First-principles data

| compound | symmetry | theory | result |
|---|---|---|---|
| cubic FeNiRhCu | F-43m | r²SCAN | on-site magnetic moment m_Fe 3.25 μB; on-site magnetic moment m_Ni 0.81 μB; on-site magnetic moment m_Rh 0.64 μB |
| hexagonal TaMoSe<sub>4</sub> | P-6m2 | r2SCAN+rVV10 | on-site magnetic moment m_Ta 0.35 μB |
| orthorhombic Fe<sub>14</sub>CoNi | Cmmm | r²SCAN | on-site magnetic moment m_Co 1.92 μB; on-site magnetic moment m_Ni 1.06 μB |
| trigonal NpRh<sub>3</sub>Zn<sub>2</sub> | P-3m1 | r²SCAN | on-site magnetic moment m_Np 3.04 μB |
| UNi4Al | F-43m | r²SCAN | on-site magnetic moment m_U 1.39 μB; on-site magnetic moment m_Ni -0.31 μB |
| rhombohedral ScV<sub>2</sub>Fe<sub>9</sub> | R-3m | r²SCAN | on-site magnetic moment m_Sc -0.46 μB; on-site magnetic moment m_V -2.37 μB |
| triclinic CuGa<sub>2</sub>SeS<sub>3</sub> | P1 | r²SCAN | on-site magnetic moment m_Cu 0.31 μB; on-site magnetic moment m_Se 0.15 μB |
| monoclinic CrTeSe | P2<sub>1</sub>/m | r2SCAN+rVV10 | on-site magnetic moment m_Cr 2.75 μB; on-site magnetic moment m_Te -0.18 μB; on-site magnetic moment m_Se -0.18 μB |